Simulation summary

## FePd (iron palladium) (R-3m)
PW91 results
D(E) averaged from about 0.2 eV below to about 0.2 eV above E_F: 0.826 states/eV per atom
average Fermi velocity: 3.983 10⁵ m/s
electron spin polarization in an energy window around E_F: -67.34 %
max. atomic spin moment m_s: 2.886 μ_B
lab value: FePd (P4/mmm): ordered moment = 2.9 μB (for Fe, neutron diffraction)